Simulation summary

Calculations on Co2NiSi5V(11-20) surface (P3m1, No. 156) (thickness t = 5.6 Å) with BEEF-vdW (remark: doubtful: the cells may differ in a second way, such as a distortion that only some of them made, so their differences needn't come from the stated change) yield an electron work function of 4.96 eV.
With GGA-PBEsol, we obtain for AgLaYZn(110) surface (P4mm, No. 99) (thickness t = 5.1 Å) an electron work function of 3.01 eV.